SiO2(101) (α-cristobalite, 4.9 single silanols/nm²), band of the antisymmetric Ir-C stretch of CH bonded to two C and Ir (mixed with the skeletal bend at CH bonded to two C and Ir; rock of CH2 bonded to two C; the higher in wavenumber of 2 such; 2 modes per cell) at the reacting site after the step O-H* + Ir(EtCp)(cod) → O-Ir(cod)* + EtCpH (cod = 1,5-cyclooctadiene), 1.6 nm² surface cell / r2SCAN+rVV10 (remark: such values missed their lab check in r2SCAN+rVV10; the product may have lower forms) / intensity-weighted band centre (harmonic) 512 1/cm / harmonic band position after H → D exchange 459 1/cm